Simulation summary

With HSE03, we obtain for Mn2Fe4CoNi4Pd in Pmm2 a density of states within about 0.4 eV of the Fermi energy of 0.393 states/eV per atom, a spin polarization around the Fermi energy of -45.08 % and a maximum local spin moment of 3.959 μ_B.
Calculations on Pd3Ni2CoTi6 in Cmmm with r²SCAN yield a density of states within about 0.4 eV of the Fermi energy of 1.172 states/eV per atom, a G_Hill of 45.96 GPa, an aggregate Young's modulus Y (VRH) of 126.5 GPa, a ν (Hill average) of 0.377, an aggregate compressional wave velocity V_P of 5.522 km s⁻¹ and a polycrystalline transverse sound velocity of 2.455 km s⁻¹.